{"compound": "CaF2·5H2O", "space_group": "P1", "method": "r²SCAN+D3", "ΔH_f [eV per atom]": -1.56}
{"compound": "La2SrSe4", "space_group": "I-42d, No. 122", "method": "G0W0 from r²SCAN", "minimum direct gap from r²SCAN-based G₀W₀ [eV]": 3.21, "offset of the smallest direct gap above the band gap in G0W0 starting from r2SCAN [eV]": 0.00}
{"compound": "Nb6Mn6Ge", "space_group": "R-3m", "method": "PBE", "mean atomic volume [Å3/atom]": 14.6}
{"compound": "AgV2S4", "space_group": "C2/m", "method": "r2SCAN", "mean atomic volume [Å3/atom]": 18.2}
{"compound": "MnNb", "space_group": "Pm-3m, No. 221", "method": "r2SCAN", "mass per unit volume [g/cc]": 8.64, "energy above the convex hull of competing phases [meV/atom]": 31, "cohesive energy per atom [eV per atom]": 4.81, "electronic DOS g(E_F) [per eV per atom]": 0.30}
{"compound": "YCrCl6", "space_group": "R3", "method": "r²SCAN+rVV10", "mean atomic volume [Å3/atom]": 25.6}
{"compound": "CuRb2Sb", "space_group": "Cmcm, No. 63", "method": "HSEsol", "mean atomic volume [Å3/atom]": 35.2}
{"compound": "Nb2Zr3Si3", "space_group": "P63/mcm, No. 193", "method": "PBE", "computed band gap [eV]": 0.00}
{"compound": "CuBrCl", "space_group": "Cm, No. 8", "method": "r²SCAN+rVV10", "mean atomic volume [Å3/atom]": 23.2}
{"compound": "Tl8Sb3S9", "space_group": "Cm", "method": "r²SCAN+rVV10", "mean atomic volume [Å3/atom]": 28.2}
{"compound": "ZrScP", "space_group": "P-3m1, No. 164", "method": "r2SCAN", "mass per unit volume [g/cc]": 4.24, "cohesive energy per atom [eV per atom]": 5.26, "electronic DOS g(E_F) [per eV per atom]": 0.68}
{"compound": "AlEuLaO4", "space_group": "I4mm, No. 107", "method": "r2SCAN", "bulk elastic modulus [GPa]": 165}
{"compound": "defect chalcopyrite mercury gallium selenide", "space_group": "I-4, No. 82", "lab value": "smallest direct gap 1.95 eV (thiogallate, 300 K, optical), density 6.1 g/cm³ (tetragonal)", "method": "HSEsol", "computed E_g^dir [eV]": 1.85, "mass per unit volume [g/cc]": 6.18}
{"compound": "Rb2InH6B", "space_group": "P21/m, No. 11", "method": "r2SCAN", "total magnetic moment per atom [μ_B/atom]": 0.00}
{"compound": "TaNiBa2O6", "space_group": "Fm-3m, No. 225", "method": "r²SCAN+U", "ΔH_f [eV per atom]": -2.76}
{"compound": "Ni3MgLa2", "space_group": "P63/mmc, No. 194", "method": "r2SCAN", "ΔH_f [eV per atom]": -0.14}
{"compound": "V2NaCsO6", "space_group": "C2/c, No. 15", "method": "HSE06", "computed E_g^dir [eV]": 4.80}
{"compound": "OsLaN3", "space_group": "R-3c, No. 167", "method": "r2SCAN", "mass per unit volume [g/cc]": 10.20, "cohesive energy per atom [eV per atom]": 5.81, "electronic DOS g(E_F) [per eV per atom]": 0.36}
{"compound": "TlAsO2", "space_group": "Cc", "method": "r²SCAN+rVV10", "bulk elastic modulus [GPa]": 23}
{"compound": "LiCuThSe3", "space_group": "Cmcm", "method": "HSE06", "computed band gap [eV]": 2.47}
{"compound": "FeMnCaGe2", "space_group": "I-4m2, No. 119", "method": "r2SCAN", "total magnetic moment per atom [μ_B/atom]": 0.00}
{"compound": "TcMnO3", "space_group": "R-3, No. 148", "method": "r²SCAN with spin-orbit coupling, self-consistent", "MCA constant K from self-consistent r2SCAN calculations [MJ/m³]": 1.21, "self-consistent r2SCAN magnetic anisotropy energy per magnetic atom [meV]": 0.214}
{"compound": "SrCrCl4", "space_group": "I4/mcm", "system": "element: Cr", "method": "PBEsol+U+V (U and V by linear response)", "maximum local magnetic moment (PBEsol+U+V) [μB]": 3.47}
{"compound": "Os7Ta11Gd2", "space_group": "P2/m, No. 10", "method": "r2SCAN", "ΔH_f [eV per atom]": -0.26}